DFT results

a-InGaZnO<sub>4</sub> (low density, 5.24 g/cc), O atom (bonded to 2 Ga and 1 Zn; 3.86 Å from the defect) at an O vacancy (charge +2; the missing O was bonded to 1 In, 1 Ga and 1 Zn; nearest metals In at 2.6 Å, Zn at 2.9 Å and Zn at 3.4 Å) / LAK on r²SCAN geometries (remark: such values missed their lab check; a learned potential made the glass; includes a lasting rearrangement of the glass) / C_Q(¹⁷O) 4.76 MHz